Calculated properties

alpha-quartz GeO2 (P3121), Ce on Ge's site
functional: DD-RSH-CAM
nearest-neighbour Ce–O distance, charge state +2: 1.95 angstrom
magnitude of the Ce displacement from its lattice site for defect charge +2: 1.51 angstrom
nearest-neighbour Ce–O distance, charge state +1: 1.99 angstrom
magnitude of the Ce displacement from its lattice site for defect charge +1: 1.17 angstrom
nearest-neighbour Ce–O distance, charge state 0: 2.05 angstrom
magnitude of the Ce displacement from its lattice site for defect charge 0: 0.23 angstrom

YAG (Y3Al5O12), Ce(Al) defect, lattice site of multiplicity 16 and Wyckoff letter a, bonded to 6 O, bond lengths averaging 1.92 Å
functional: r²SCAN
nearest-neighbour Ce–O distance, charge state +1: 2.19 angstrom
magnitude of the Ce displacement from its lattice site for defect charge +1: 0.01 angstrom
nearest-neighbour Ce–O distance, charge state 0: 2.26 angstrom
magnitude of the Ce displacement from its lattice site for defect charge 0: 0.00 angstrom

hafnium zirconium oxide HfZrO4 (Cmmm, orthorhombic), Ce(Hf) defect
functional: r²SCAN
remark: this charge state isn't settled
nearest-neighbour Ce–O distance, charge state +1: 2.18 angstrom
magnitude of the Ce displacement from its lattice site for defect charge +1: 0.10 angstrom